Within HSE06 on r²SCAN geometries, an O atom (bonded to 2 In, 1 Ga and 1 Zn at 1.86 to 2.42 Å) in amorphous InGaZnO4 (cooled at 3 K/ps) (defect-free, quenched sample 3) (remark: such values missed their lab check; a learned potential made the glass) is found to have a quadrupole coupling C_Q of ¹⁷O of 5.46 MHz.

Within rev-vdW-DF2//r²SCAN+rVV10, SiH4 adsorbed on GaN(0001), with H on three in four of the top Ga atoms (molecular adsorption, coverage 0.95 nm⁻²) (remark: not checked against measurements; the slab has an unscreened polarization field) is found to have an adsorption energy (negative if bound) of -0.54 eV.

Within PBEsol, wurtzite GaN alloyed with Lu at 8.33% of the cation sites (film orientation (0001), +1% biaxial strain, Ga44Lu4N48 simulation cell, one quasi-random structure) (remark: not checked against measurements) is found to have a lattice constant a of 3.258 Å and a lattice constant c of 5.181 Å.

Within PBEsol, wurtzite Al0.67Sc0.33N with B on 4.17% of the cation sites (stress-free, one quasi-random Al30Sc16B2N48 cell, uniform polarization reversal through the layered hexagonal structure) (remark: not checked against measurements) is found to have a switching barrier of 81.5 meV per formula unit and an energy of the reversed state relative to the start, with the dopants left in place of 2.3 meV per formula unit.